With ωB97X-D3(BJ), we obtain for the gas-phase reaction between MoO<sub>2</sub>Br<sub>2</sub> and H<sub>2</sub>S yielding the addition product MoO(OH)(SH)Br<sub>2</sub> a reaction entropy ΔS<sub>r</sub> (298 K, 1 bar) of -149.5 J/(mol K) and a reaction zero-point energy change ΔE<sub>ZPE</sub> of 14.7 kJ mol⁻¹. With ωB97X-D3(BJ), we obtain for the insertion TiCl<sub>4</sub>(g) + GeH<sub>2</sub>(g) → Ti(GeH<sub>2</sub>Cl)Cl<sub>3</sub>(g) (remark: the bond is only partly broken in the product) a reaction entropy ΔS<sub>r</sub> (298 K, 1 bar) of -141.4 J/(mol K) and a reaction zero-point energy change ΔE<sub>ZPE</sub> of 12.9 kJ mol⁻¹. Calculations on the gas-phase abstraction MoO2F2 + SiCl3 → MoO2F + SiCl3F with ωB97X-D3(BJ) yield a reaction entropy ΔS<sub>r</sub> (298 K, 1 bar) of 5.9 J/(mol K) and a reaction zero-point energy change ΔE<sub>ZPE</sub> of 0.6 kJ mol⁻¹. Calculations on gas-phase silyl group transfer between MoOF<sub>4</sub> and SiH<sub>2</sub>Cl<sub>2</sub> producing MoO(SiHCl<sub>2</sub>)F<sub>3</sub> and HF with ωB97X-D3(BJ) yield a reaction entropy ΔS<sub>r</sub> (298 K, 1 bar) of -3.8 J/(mol K) and a reaction zero-point energy change ΔE<sub>ZPE</sub> of -2.3 kJ mol⁻¹. With ωB97X-D3(BJ), we obtain for the vapor-phase ligand metathesis of SnCl<sub>4</sub> with GeH<sub>4</sub> giving SnHCl<sub>3</sub> and GeH<sub>3</sub>Cl a reaction entropy ΔS<sub>r</sub> (298 K, 1 bar) of 26.8 J/(mol K) and a reaction zero-point energy change ΔE<sub>ZPE</sub> of 1.8 kJ mol⁻¹. Calculations on the gas-phase reaction Ru(EtCp)(dmpd) + Si(NH2)4 → Ru(dmpd)(NH2) + Si(NH2)3(cyclo[C(CH2CH3)CHCHCHCH]) (second reactant: a molecular model of an amino group; surface modeled: silicon nitride; dmpd: 2,4-dimethylpentadienyl) with ωB97X-D3(BJ) yield a reaction entropy ΔS<sub>r</sub> (298 K, 1 bar) of 55.9 J/(mol K) and a reaction zero-point energy change ΔE<sub>ZPE</sub> of -7.7 kJ mol⁻¹. With ωB97X-D3(BJ), we obtain for the insertion SiCl(CH<sub>3</sub>)<sub>3</sub>(g) + SiF<sub>2</sub>(g) → CH<sub>3</sub>SiCl(CH<sub>3</sub>)SiF<sub>2</sub>CH<sub>3</sub>(g) a reaction entropy ΔS<sub>r</sub> (298 K, 1 bar) of -148.5 J/(mol K) and a reaction zero-point energy change ΔE<sub>ZPE</sub> of 6.6 kJ mol⁻¹. With ωB97X-D3(BJ), we obtain for Al(N(CH<sub>3</sub>)<sub>2</sub>)3 + N<sub>2</sub>H<sub>4</sub> → Al(N(CH<sub>3</sub>)<sub>2</sub>)2(NH<sub>2</sub>NH) + HN(CH<sub>3</sub>)<sub>2</sub> (gas phase) a reaction entropy ΔS<sub>r</sub> (298 K, 1 bar) of 22.0 J/(mol K) and a reaction zero-point energy change ΔE<sub>ZPE</sub> of -1.4 kJ mol⁻¹. Calculations on the vapor-phase ligand metathesis of Ta(CH<sub>3</sub>)<sub>2</sub>I<sub>3</sub> with Al(CH<sub>3</sub>)<sub>3</sub> giving Ta(CH<sub>3</sub>)<sub>3</sub>I<sub>2</sub> and Al(CH<sub>3</sub>)<sub>2</sub>I with ωB97X-D3(BJ) yield a reaction entropy ΔS<sub>r</sub> (298 K, 1 bar) of 6.6 J/(mol K) and a reaction zero-point energy change ΔE<sub>ZPE</sub> of 0.4 kJ mol⁻¹. With ωB97X-D3(BJ), we obtain for the gas-phase protolysis Ti(CH3)2Cp2 + HI → Ti(CH3)Cp2I + CH4 a reaction entropy ΔS<sub>r</sub> (298 K, 1 bar) of -4.5 J/(mol K) and a reaction zero-point energy change ΔE<sub>ZPE</sub> of 13.8 kJ mol⁻¹.